{"compound": "(0001) surface of fluorinated α-Al₂O₃, 15.3 F atoms/nm²", "system": "reaction Al(OCH3)2* + F* + CH3OH(g) → Al(OCH3)3* + HF(g) at a top Al atom (originally bonded to 3 O and 3 F), 1.37 nm² supercell", "method": "HSE06-D3(BJ)//r2SCAN+rVV10", "remark": "not checked against measurements; a state may be metastable", "reaction energy of the ligand's uptake [eV]": 0.40}
{"compound": "a-HfO₂ with an areal fluorine density of 6.7×10¹⁴ cm⁻²", "system": "reaction Hf(PMe3)* + PMe3(g) → Hf(PMe3)2* at a top Hf atom (originally bonded to 5 F and 1 O), 1.19 nm² supercell", "method": "RPBE//r2SCAN+rVV10", "remark": "not checked against measurements; a state may be metastable; crowded by its periodic images; one patch of a glass that a learned potential made; the surface is metastable, as it has a lower form", "reaction energy of the ligand's uptake [eV]": -0.10}
{"compound": "non-crystalline AlF₃", "system": "reaction AlH* + F* + SiH4(g) → AlH2* + SiH3F(g) at a top Al atom (originally bonded to 5 F), 1.39 nm² supercell", "method": "r2SCAN+rVV10", "remark": "not checked against measurements; a state may be metastable; one site of one small amorphous model", "reaction energy of the ligand's uptake [eV]": 1.13}